{"formula": "amorphous Al2O3 on amorphous InGaZn4O7", "case": "O atom (bonded to 3 Al at 1.73 to 1.89 Å; 3.0 Å from the defect's centre; 3.8 Å into the amorphous Al2O3 from the interface) at an O vacancy with 2 N in place of 2 O beside it (charge +3; spin moment 1 μB; 0.8 Å into the amorphous Al2O3 from the interface) in a stack", "xc": "HSE06", "remark": "one small model of the interface; includes a wider rearrangement of the stack; atoms move off their sites", "intrinsic-atomic-orbital (IAO) charge of O (ground state) [e]": -0.90}